- water-induced Ge–Ge bond scission in the GeH₂F-GeH₃ cluster model of germanium in aqueous solution, +3 explicit H2O, pure H2O, associative, not the lowest path found: LC-ωPBE-D3(BJ)/SMD//B3LYP-D4 (remark: this method missed its lab check; rough, as a constrained structure stands in for a saddle; ωB97M-V's barriers for Ge and SiGe are far above those from measured etch rates) Gibbs energy of activation at 25 °C taken as the largest increase from the reactants or any preceding minimum 165.8 kJ/mol
- aqueous Si-O scission with H₃PO₄ as the etching species (Si(OH)₃-OSiH₃ cluster for SiO₂), plus 3 explicit H2O, etchant conc. 1 M, proceeding associatively on a path other than the lowest found: r2SCAN-D4/SMD//B3LYP-D4 (remark: this method missed its lab check) Gibbs energy of activation at 25 °C taken as the largest increase from the reactants or any preceding minimum 73.8 kJ/mol
- the aqueous oxidation of the Si-Si bond of SiH2(OH)-SiF3 (a cluster model of silicon) by HO2⁻, 3 further explicit waters, etchant at 1 mol/L, an alternative to the lowest path found, multistep oxidation: DLPNO-CCSD(T)/CBS//B3LYP-D4 plus ωB97M-V/SMD solvation (remark: this method missed its lab check) Gibbs energy of activation at 25 °C taken as the largest increase from the reactants or any preceding minimum 32.1 kJ/mol
- Si–O bond scission by HF₂⁻(aq) in the As-doped oxide cluster model SiF₃-OAs(OH)₂, 3 extra explicit H2O, [etchant] = 1 M, associative pathway: PBE0-D3(BJ)/SMD//B3LYP-D4 (remark: this method missed its lab check) Gibbs energy of activation at 25 °C taken as the largest increase from the reactants or any preceding minimum 34.5 kJ/mol, log10(k_Eyring/s⁻¹) per bond at 25 °C with 1 mol/L etchant 6.8
- the aqueous cleavage of the Si-Br bond of Si(SiH3)3-Br (a cluster model of silicon after a halogen's etch) by NH3, 3 further explicit waters, etchant at 1 mol/L, associative path: r2SCAN-D4/SMD//B3LYP-D4 (remark: this method missed its lab check) Gibbs energy of activation at 25 °C taken as the largest increase from the reactants or any preceding minimum 47.9 kJ/mol, log10(k_Eyring/s⁻¹) per bond at 25 °C with 1 mol/L etchant 4.4
- aqueous Nb-O scission with HF as the etching species (NbO(OH)₂-ONbO(OH)₂ cluster for Nb₂O₅), microsolvated by 3 additional H2O, etchant at 1 M, associative route (new group binds the metal first), not the lowest identified: ωB97M-V/SMD//B3LYP-D4 (remark: this method missed its lab check; rough, as a constrained structure stands in for a saddle; the metal has fewer neighbors than in many solids, so may react far more easily than its film; the metal may hold too few waters; ωB97M-V's barriers on metals are below measured ones; forms with a further bridge, which can be much lower, were left out) Gibbs energy of activation at 25 °C taken as the largest increase from the reactants or any preceding minimum 80.8 kJ/mol
- aqueous cleavage of the Ge-N bond of Ge(OH)3-NHGeH3 (a cluster model of germanium oxynitride) by OH⁻, 3 extra explicit H2O, [etchant] = 1 M, associative pathway: r2SCAN-D4/SMD//B3LYP-D4 (remark: this method missed its lab check) Gibbs energy of activation at 25 °C taken as the largest increase from the reactants or any preceding minimum 27.5 kJ/mol, log10(k_Eyring/s⁻¹) per bond at 25 °C with 1 mol/L etchant 8.0
- aqueous cleavage of the B-O bond of B(OH)2-OPO(OH)2 (a cluster model of borophosphosilicate glass) by HF2⁻, 3 extra explicit H2O, [etchant] = 1 M, associative pathway: PBE0-D3(BJ)/SMD//B3LYP-D4 (remark: this method missed its lab check) Gibbs energy of activation at 25 °C taken as the largest increase from the reactants or any preceding minimum 38.6 kJ/mol, log10(k_Eyring/s⁻¹) per bond at 25 °C with 1 mol/L etchant 6.0
- aqueous cleavage of the Si-O bond of Si(CH3)3-OSi(OH)3 (a cluster model of a silylated oxide or low-k film) by water, extra explicit H2O: 3, medium: pure water, mechanism: direct with no adduct: LC-ωPBE-D3(BJ)/SMD//B3LYP-D4 (remark: this method missed its lab check) Gibbs energy of activation at 25 °C taken as the largest increase from the reactants or any preceding minimum 149.2 kJ/mol, decadic logarithm of the Eyring–Polanyi rate per bond in s⁻¹ at 25 °C in neat water -13.3
- breaking of the silicon–silicon bond in Si(GeH₃)₂(OH)-SiH₃ (a molecular model of SiGe) by reaction with liquid water, extra explicit H2O: 3, medium: pure water, mechanism: direct with no adduct: PBE0-D3(BJ)/SMD//B3LYP-D4 (remark: this method missed its lab check) Gibbs energy of activation at 25 °C taken as the largest increase from the reactants or any preceding minimum 104.7 kJ/mol, decadic logarithm of the Eyring–Polanyi rate per bond in s⁻¹ at 25 °C in neat water -5.6
- aqueous cleavage of the Ge-O bond of GeH2(GeH3)-OH (a cluster model of germanium) by H2O2 (keeping its O-O bond), 3 extra explicit H2O, [etchant] = 1 M, associative pathway: ωB97M-V/C-PCM//B3LYP-D4 (remark: this method missed its lab check) Gibbs energy of activation at 25 °C taken as the largest increase from the reactants or any preceding minimum 104.2 kJ/mol, log10(k_Eyring/s⁻¹) per bond at 25 °C with 1 mol/L etchant -5.5
- aqueous cleavage of the Si-O bond of Si(OH)3-OAs(OH)2 (a cluster model of arsenic-doped oxide) by HF with H3O⁺, 1 M pre-complexed etchant, +3 explicit H2O, associative route, alternative to the lowest route found: r2SCAN-D4/SMD//B3LYP-D4 (remark: this method missed its lab check) Gibbs energy of activation at 25 °C taken as the largest increase from the reactants or any preceding minimum 46.4 kJ/mol
- aqueous Si-O scission with H₃PO₄ as the etching species (Si(OSiH₃)₂(OH)-OSiH₃ cluster for SiO₂), 3 extra explicit H2O, [etchant] = 1 M, associative pathway: r2SCAN-D4/SMD//B3LYP-D4 (remark: this method missed its lab check) Gibbs energy of activation at 25 °C taken as the largest increase from the reactants or any preceding minimum 74.3 kJ/mol, log10(k_Eyring/s⁻¹) per bond at 25 °C with 1 mol/L etchant -0.2
- aqueous etch step in which H2O, aided by ethylenediamine (en), breaks the Si-Ge bond of the SiGe model cluster SiH₂(GeH₃)-GeH₃, 3 extra explicit H2O, [etchant] = 1 M, associative pathway: ωB97M-V/C-PCM//B3LYP-D4 (remark: this method missed its lab check; ωB97M-V's barriers for Ge and SiGe are far above those from measured etch rates) Gibbs energy of activation at 25 °C taken as the largest increase from the reactants or any preceding minimum 68.8 kJ/mol, log10(k_Eyring/s⁻¹) per bond at 25 °C with 1 mol/L etchant 0.7
- aqueous reaction between the OH⁻ anion and SiCl₂(OH)-Cl that breaks the Si–Cl bond, 3 added explicit waters, c(etchant) = 1 mol/L, direct no-adduct path instead of the lowest path located: DLPNO-CCSD(T)/CBS//B3LYP-D4 plus ωB97M-V/SMD solvation (remark: this method missed its lab check) Gibbs energy of activation at 25 °C taken as the largest increase from the reactants or any preceding minimum 78.6 kJ/mol
- aqueous cleavage of the Si-O bond of Si(CH=CH2)(OH)2-OSiH3 (a cluster model of a low-k film or a silane's monolayer) by acid hydrolysis with H3O⁺, 3 extra explicit H2O, [etchant] = 1 M, associative pathway: r2SCAN-D4/SMD//B3LYP-D4 (remark: this method missed its lab check; a structure keeps a stray imaginary mode; probably too high, as the hydronium must stay beside the bond) Gibbs energy of activation at 25 °C taken as the largest increase from the reactants or any preceding minimum 82.1 kJ/mol, log10(k_Eyring/s⁻¹) per bond at 25 °C with 1 mol/L etchant -1.6
- silicon nitride wet-etch step in which water, aided by H₃PO₄, cleaves the Si-N bond of the model cluster Si(NHSiH₃)₃-NH₂ in aqueous solution, plus 3 explicit H2O, etchant conc. 1 M, proceeding associatively on a path other than the lowest found: r2SCAN-D4/SMD//B3LYP-D4 (remark: this method missed its lab check; ωB97M-V's Si-N barriers are far below those from measured etch rates) Gibbs energy of activation at 25 °C taken as the largest increase from the reactants or any preceding minimum 58.2 kJ/mol
- aqueous Si-F bond hydrolysis in the fluorinated SiO₂ cluster model Si(OSiH₃)₃-F with H₃PO₄ assistance, 3 extra explicit H2O, [etchant] = 1 M, associative pathway: ωB97M-V/C-PCM//B3LYP-D4 (remark: this method missed its lab check) Gibbs energy of activation at 25 °C taken as the largest increase from the reactants or any preceding minimum 81.8 kJ/mol, log10(k_Eyring/s⁻¹) per bond at 25 °C with 1 mol/L etchant -1.5
- cleavage of the Si–N bond of the silicon nitride cluster model Si(NHSiH₃)F₂-NHSiH₃ by HF in aqueous solution, plus 3 explicit H2O, etchant conc. 1 M, proceeding associatively on a path other than the lowest found: LC-ωPBE-D3(BJ)/SMD//B3LYP-D4 (remark: this method missed its lab check; ωB97M-V's Si-N barriers are far below those from measured etch rates) Gibbs energy of activation at 25 °C taken as the largest increase from the reactants or any preceding minimum 43.0 kJ/mol
- Ge–Si bond cleavage in Ge(SiH₃)(OH)₂-SiH₃ (a cluster model of SiGe) by HF₂⁻ in aqueous solution, 3 added explicit waters, c(etchant) = 1 mol/L, direct no-adduct path instead of the lowest path located: ωB97M-V/C-PCM//B3LYP-D4 (remark: this method missed its lab check; ωB97M-V's barriers for Ge and SiGe are far above those from measured etch rates) Gibbs energy of activation at 25 °C taken as the largest increase from the reactants or any preceding minimum 127.9 kJ/mol
- the aqueous cleavage of the Si-O bond of SiF3-OSi(OH)3 (a cluster model of SiO2) by H2PO4⁻, 3 further explicit waters, etchant at 1 mol/L, associative path: ωB97M-V/C-PCM//B3LYP-D4 (remark: this method missed its lab check) Gibbs energy of activation at 25 °C taken as the largest increase from the reactants or any preceding minimum 40.9 kJ/mol, log10(k_Eyring/s⁻¹) per bond at 25 °C with 1 mol/L etchant 5.6
- reaction of Si(SiH₃)F₂-SiH₃ with H₂O₂/NH₃ in water (Si-Si bond oxidation, silicon cluster model), stepwise oxidation mechanism, with 3 additional explicit waters, etchant as a preformed complex at 1 M: PBE0-D3(BJ)/SMD//B3LYP-D4 (remark: this method missed its lab check) Gibbs energy of activation at 25 °C taken as the largest increase from the reactants or any preceding minimum 24.7 kJ/mol, log10 of the reaction rate per bond in 1/s from the Eyring equation at 25 °C with the preassociated etchant complex at 1 M 8.5
- aqueous cleavage of the Hf-O bond of Hf(OH)3-OTi(OH)3 (a cluster model of doped or mixed HfO2) by HF, 3 added explicit waters, c(etchant) = 1 mol/L, via initial addition of the new group to the metal: PBE0-D3(BJ)/SMD//B3LYP-D4 (remark: this method missed its lab check; the metal has fewer neighbors than in many solids, so may react far more easily than its film; the metal may hold too few waters; ωB97M-V's barriers on metals are below measured ones; forms with a further bridge, which can be much lower, were left out) Gibbs energy of activation at 25 °C taken as the largest increase from the reactants or any preceding minimum 63.6 kJ/mol, log10(k_Eyring/s⁻¹) per bond at 25 °C with 1 mol/L etchant 1.6
- Si-O bond scission in Si(OSiH₃)₂(CH₃)-OSiH₃ (low-k SiCOH cluster model) by aqueous F⁻ in the presence of NH₄⁺, 1 M pre-complexed etchant, +3 explicit H2O, associative route, alternative to the lowest route found: ωB97M-V/SMD//B3LYP-D4 (remark: this method missed its lab check) Gibbs energy of activation at 25 °C taken as the largest increase from the reactants or any preceding minimum 80.2 kJ/mol
- wet-etch step in which HF and H₃O⁺ in water jointly break the Si-N bond of the SiCN cluster model Si(NH₂)₃-NHCH₃, reactants plus 3 explicit H2O, preformed etchant complex conc. 1 M, associative mechanism: ωB97M-V/C-PCM//B3LYP-D4 (remark: this method missed its lab check; probably overstates the barrier, as another protonated group would leave first; ωB97M-V's Si-N barriers are far below those from measured etch rates) Gibbs energy of activation at 25 °C taken as the largest increase from the reactants or any preceding minimum 38.1 kJ/mol, log10 of the reaction rate per bond in 1/s from the Eyring equation at 25 °C with the preassociated etchant complex at 1 M 6.1
- aqueous cleavage of the B-N bond of B(OH)2-NHBH2 (a cluster model of boron nitride) by HF with H3O⁺, reactants plus 3 explicit H2O, preformed etchant complex conc. 1 M, associative mechanism: PBE0-D3(BJ)/SMD//B3LYP-D4 (remark: this method missed its lab check) Gibbs energy of activation at 25 °C taken as the largest increase from the reactants or any preceding minimum 62.6 kJ/mol, log10 of the reaction rate per bond in 1/s from the Eyring equation at 25 °C with the preassociated etchant complex at 1 M 1.8
- NH₃-mediated In–As bond hydrolysis in In(OH)₂(H₂O)–AsH₂ (InAs cluster model) in water, 3 further explicit waters, etchant at 1 mol/L, an alternative to the lowest path found, hydrolysis: LC-ωPBE-D3(BJ)/SMD//B3LYP-D4 (remark: this method missed its lab check; the metal has fewer neighbors than in many solids, so may react far more easily than its film; the metal may hold too few waters; ωB97M-V's barriers on metals are below measured ones) Gibbs energy of activation at 25 °C taken as the largest increase from the reactants or any preceding minimum 101.6 kJ/mol
- Ge–H cleavage of GeH(GeH₃)(OH)-H by OH⁻ (germanium cluster model, aqueous), 3 extra explicit H2O, [etchant] = 1 M, associative pathway: r2SCAN-D4/SMD//B3LYP-D4 (remark: this method missed its lab check; ωB97M-V's barriers for Ge and SiGe are far above those from measured etch rates) Gibbs energy of activation at 25 °C taken as the largest increase from the reactants or any preceding minimum 104.5 kJ/mol, log10(k_Eyring/s⁻¹) per bond at 25 °C with 1 mol/L etchant -5.5
- aqueous oxidation of the Si-Si bond of Si(BH3⁻)(SiH3)(OH)-SiH3 (a cluster model of silicon with boron) by HO2⁻, with 3 extra water molecules treated explicitly, 1 mol L⁻¹ etchant, oxidation via a multistep mechanism: ωB97M-V/SMD//B3LYP-D4 (remark: this method missed its lab check; continuum solvation is poor at so high a charge) Gibbs energy of activation at 25 °C taken as the largest increase from the reactants or any preceding minimum 59.9 kJ/mol, log10(k_Eyring/s⁻¹) per bond at 25 °C with 1 mol/L etchant 2.3, per-bond log_10(k_TST/L mol⁻¹ s⁻¹) at 25 °C in the dilute limit 2.3
- wet-etch step in which aqueous HF₂⁻ breaks the Si-H bond of SiGe (modeled as the cluster Si(GeH₃)(SiH₃)(OH)-H), 3 extra explicit H2O, [etchant] = 1 M, associative pathway: PBE0-D3(BJ)/SMD//B3LYP-D4 (remark: this method missed its lab check) Gibbs energy of activation at 25 °C taken as the largest increase from the reactants or any preceding minimum 52.9 kJ/mol, log10(k_Eyring/s⁻¹) per bond at 25 °C with 1 mol/L etchant 3.5
- the aqueous cleavage of the Si-O bond of SiH(OSiH3)2-OSiH3 (a cluster model of hydrogen silsesquioxane) by OH⁻, 3 further explicit waters, etchant at 1 mol/L, associative path: r2SCAN-D4/SMD//B3LYP-D4 (remark: this method missed its lab check) Gibbs energy of activation at 25 °C taken as the largest increase from the reactants or any preceding minimum 36.7 kJ/mol, log10(k_Eyring/s⁻¹) per bond at 25 °C with 1 mol/L etchant 6.4
- aqueous cleavage of the Si-Si bond of Si(OH)-Si at a corner of a ten-atom cage cut from silicon and capped with H, as on a (111) face (a cluster model of silicon) by F⁻, 3 extra explicit H2O, [etchant] = 1 M, associative pathway: LC-ωPBE-D3(BJ)/SMD//B3LYP-D4 (remark: this method missed its lab check) Gibbs energy of activation at 25 °C taken as the largest increase from the reactants or any preceding minimum 90.7 kJ/mol, log10(k_Eyring/s⁻¹) per bond at 25 °C with 1 mol/L etchant -3.1